First-principles data

With PBEsol ΔSCF on r2SCAN geometries, we obtain for a vacancy–vacancy defect pair (V_C–V_Si) in 4H-carborundum (4H polytype, charge -2, on the Si site with 4 C at 1.88 to 1.89 Å and the C site with 4 Si at 1.88 to 1.90 Å, atom: C with 3 Si at 1.77 to 1.79 Å, 2.1 Å from the defect) (remark: such values missed their lab check) a ΔEB(C 1s) relative to the same site in the perfect lattice of -2.46 eV and a C 1s core-level binding energy shift relative to the average over C sites in the perfect crystal of -2.49 eV.